DFT results

Crystal & Space group & Case & Theory & Result \\
\hline
triclinic ordered Ta1.5Nb0.5O5 & P1, No. 1 & - & r²SCAN & first-shell O bond distance (max.) 2.197 Å \\
orthorhombic Ca2SnO4 & Pbam, No. 55 & +1.5% biaxial strain in the (010) plane & HSE & first-shell O bond distance (max.) 2.524 Å; strain along the (010) plane normal -1.438 % \\